formula	case	theory	remark	result
the gas-phase dissociative ionization e⁻ + GeH2(NH3) → GeH(NH3)⁺ + H + 2 e⁻	-	B2GP-PLYP-D3(BJ)//ωB97X-D3(BJ)	not checked against measurements	thermochemical threshold Eth(0 K) 9.21 eV
dissociative electron attachment to gas-phase HfO(OH)2 producing HfO(OH)⁻ and OH	-	CCSD(T)//ωB97X-D3(BJ)	not checked against measurements	thermochemical threshold Eth(0 K) 3.43 eV
GaEt3 adsorbed on Si0.5Ge0.5(100), with OH on each dimer's Si and H on its Ge, on alternate sides of the row	non-dissociative adsorption, θ = 0.82 nm⁻²	rev-vdW-DF2//r2SCAN+rVV10	not checked against measurements; one random arrangement of the alloy	ΔE_ads (negative means binding) -0.94 eV
7-cation-layer free-standing (10-10) slab of hexagonal wurtzite AlN (P63mc)	unpassivated	one-shot HSE06 on r2SCAN+rVV10 orbitals and geometries	not checked against measurements; the k-mesh can miss a band edge	bulk-referenced electron affinity (average of the two surfaces) 1.22 eV